Calculated properties

| Formula | Symmetry | Functional | Remark | Formation energy [eV per atom] |
|---|---|---|---|---|
| CaMnSi | P4/nmm | DFT-PBE | doubtful: it includes the strain energy of another functional's geometry | -0.4 |